1. gas-phase reaction Sb(OEt)3 + NH3 → Sb(NH2)(OEt)2 + EtOH: CCSD(T)//PBE0-D3(BJ) (remark: not checked against measurements) enthalpy of reaction at 298 K 35.6 kJ mol⁻¹
2. gas-phase reaction Al(OEt)3 + H2O → Al(OH)(OEt)2 + EtOH: ωB97M-V//PBE0-D3(BJ) (remark: not checked against measurements) enthalpy of reaction at 298 K -0.7 kJ mol⁻¹, free energy change ΔG for the reaction at 298 K, 1 bar -10 kJ mol⁻¹, free energy change ΔG for the reaction at 500 K, 1 bar -18 kJ mol⁻¹, free energy change ΔG for the reaction at 700 K, 1 bar -27 kJ mol⁻¹
3. gas-phase reaction Si3H8 + H2O → SiH2(SiH3)(OH) + SiH4: PBE0-D3(BJ) (remark: not checked against measurements) enthalpy of reaction at 298 K -53.9 kJ mol⁻¹, molar reaction entropy Δ_rS_m at 298 K and 1 bar -7 J/(mol K)
4. the gas-phase reaction WCl6 → WCl5 + Cl: rev-vdW-DF2//PBE0-D3(BJ) (remark: spin-orbit coupling is treated only roughly) enthalpy of reaction at 298 K 258.3 kJ mol⁻¹